Simulation summary

Q: What does r2SCAN meta-GGA give for indium(III) phosphide (F-43m) (under uniaxial tension along [210], all other stress components relaxed)?
A: The min. In-P distance at max. stress (neighbors defined at zero strain) is 2.55 Å and the max. In-P interatomic distance at max. stress (zero-strain neighbor list) is 2.80 Å.